Computed values

Pb4SeSTe2 (P4/mmm) / hybrid DFT (HSE06) (remark: doubtful: it includes the strain energy of another functional's geometry) / E_mix (ref. Pb2SeTe and Pb2STe, both P4/mmm): 1.839 meV per atom